According to r2SCAN+rVV10, a neutral O atom on C's site in 4H-SiC(11-20):H surface (1.07 nm² cell) (remark: the dopant has lost some of that site's bonds) has a mean length of the O atom's bonds to the host (in the third atomic layer) of 1.67 Å and a mean length of the O atom's bonds to the host (in the fifth atomic layer) of 1.67 Å.